Computed values

trigonal Cl14Co7O12Si6 (space group P3) by r²SCAN+U+rVV10 => computed minimum direct band gap 3.04 eV
trigonal Au3Rb3Zn4 (space group P-3m1) by DFT-LDA => modulus of rigidity 12 GPa, Young's modulus (Y) 32 GPa
rhombohedral CaGe3Te4 (space group R3m) by r²SCAN+rVV10 => modulus of rigidity 20 GPa, Young's modulus (Y) 51 GPa
monoclinic AlCu3 (space group C2/m) by phonons alone in r²SCAN, at 300 K => electron MFP at 300 K (r²SCAN, incl. SOC correction if any) 18.6 nm, electron-phonon resistivity ρe-ph at T = 300 K 5.03 μΩ·cm
trigonal O6Re2Sn (space group P-31m) by HSE06 hybrid DFT => computed minimum direct band gap 1.15 eV, computed band-gap energy (incl. SOC) 0.67 eV
(210) tetragonal magnesium plumbide surface (space group P42/mnm) by r2SCAN meta-GGA (remark: perhaps lowered by a distortion) => surface energy 0.28 J/m2
trigonal AuSn2 (space group P-3m1) by r²SCAN+rVV10 => signed spin polarisation of the current (majority +, minority −) 0.00 %, r.m.s. velocity on the Fermi surface 13.54 10⁵ m/s, minimum plasma frequency over all directions 7.53 eV, bulk resistivity times mean free path, ρ0λ 8.9 10⁻¹⁶ Ω m², best-axis resistivity scaling figure of merit ρ0 × λ 8.0 10⁻¹⁶ Ω m², ρ × λ (worst-case axis) 11.5 10⁻¹⁶ Ω m²
(0001) rhombohedral Bi3Te4 surface (space group R-3m) by r²SCAN+rVV10 => workfunction 4.43 eV